compound	space group	functional	result
V3Ta3Sb2	R32, No. 155	r2SCAN meta-GGA	magnitude of the V quadrupole coupling constant 4.66 MHz; V NQR frequency ν_NQR (highest line) 0.999 MHz; Vzz at the Sb nucleus 0.64 ×10²¹ V/m²; asymmetry parameter of the electric field gradient at Sb 0.00; magnitude of the Sb quadrupole coupling constant 8.43 MHz; Sb NQR frequency ν_NQR (highest line) 2.53 MHz
MnMgAsO6	P-31c, No. 163	r2SCAN+U	magnitude of the Mn quadrupole coupling constant 12.4 MHz; Mn NQR frequency ν_NQR (highest line) 3.73 MHz; Vzz at the As nucleus 1.76 ×10²¹ V/m²; asymmetry parameter of the electric field gradient at As 0.00; magnitude of the As quadrupole coupling constant 13.2 MHz; As NQR frequency ν_NQR (highest line) 6.61 MHz